At the HSE06 level, monoclinic AgCNS [C2/c] (+1.5% uniaxial strain parallel to [100]) shows a theoretical smallest direct gap of 3.828 eV.